{"formula": "C7BrF4N", "sg": "Pna21", "case": "at 1 GPa", "xc": "r²SCAN+D3(BJ)", "electron effective mass m* [mₑ]": 3.05}
{"formula": "FePd4Ni4", "sg": "C2/m", "case": "-2% biaxial strain in the (100) plane", "xc": "EAM (force field)", "cell volume per atom [Å³ per atom]": 12.7}
{"formula": "Mg5Zn2Se3Te4", "sg": "R3m, No. 160", "xc": "PET-OMat-S+D3(BJ) (machine-learned potential)", "cell volume per atom [Å³ per atom]": 28.5}
{"formula": "CaB2O3F2", "sg": "P31m, No. 157", "xc": "DFT (PBEsol)", "cell volume per atom [Å³ per atom]": 9.3}